{"compound": "Ni5Sn", "space_group": "Cmmm, #65", "method": "DFT-r2SCAN", "volume [Å³/atom]": 12}
{"compound": "TlCe(SO4)2", "space_group": "R-3m, #166", "method": "r²SCAN+U", "volume [Å³/atom]": 14}
{"compound": "HgB12H12", "space_group": "C2/c, #15", "method": "DFT-r2SCAN", "volume [Å³/atom]": 10}
{"compound": "SrMnO2Br", "space_group": "Cmcm, #63", "method": "r²SCAN+U", "volume [Å³/atom]": 20}
{"compound": "CaEuBi", "space_group": "I4/mmm, #139", "method": "r²SCAN+rVV10", "volume [Å³/atom]": 34}
{"compound": "Ba3Ge5", "space_group": "Cmcm", "method": "DFT-r2SCAN", "volume [Å³/atom]": 29}
{"compound": "La2Ru12Si7", "space_group": "P-6, #174", "method": "DFT-r2SCAN", "volume [Å³/atom]": 15}
{"compound": "C12H18BrNO3", "space_group": "P21", "method": "r²SCAN+rVV10", "volume [Å³/atom]": 9}